| formula | symmetry | functional | result |
|---|---|---|---|
| tetragonal Rh3Zn2In | P4/mmm, tetragonal | r2SCAN+D3(BJ) | formation energy -0.49 eV/atom |
| monoclinic ordered K0.5Rb0.5IO3 | Pm, monoclinic | HSE | calculated smallest direct gap 3.963 eV |